First-principles data

According to r²SCAN+rVV10, Fm-3m NbC(100) deposited on Fm-3m KCl(100), lattice match 2 has a minimum interfacial distance of 3.07 Å and a dipole-induced potential shift at the interface of 0.896 eV. At the r²SCAN+rVV10 level, Fm-3m Cu(100) deposited on P4/nmm NdOCl(001) shows a minimum interfacial distance of 2.70 Å and a dipole-induced potential shift at the interface of 0.513 eV. According to r²SCAN+rVV10, Imm2 Cu2GeTe3(121) deposited on Fm-3m Li3Sb(111) has a minimum interfacial distance of 2.61 Å and a dipole-induced potential shift at the interface of 1.56 eV. According to r²SCAN+rVV10, Fm-3m Ag(111) on R-3c AlF3(01-12) has a minimum interfacial distance of 2.56 Å and a dipole-induced potential shift at the interface of -0.127 eV.